Simulation summary

r2SCAN+rVV10 gives the etch step (*Si)2(*SiBr)SiBr + Br(g) → (*Si)(*SiBr)SiBr2 + *Si• (Br• breaking the Si-Si back bond) on Si(100)-(2×1):Br with one Br on each dimer atom (1.18 nm² cell) (remark: not checked against measurements; without the halogen atom's spin-orbit coupling) a binding energy of the reactant on the surface before reaction (negative if bound) of -0.37 eV.
r2SCAN-D4//ωB97X-D3(BJ) predicts that the gas-phase dissociative electron attachment e⁻ + AlHPh → AlPh⁻ + H (remark: not checked against measurements) has a minimum energy thermochemically required for the reaction at 0 K of 1.66 eV.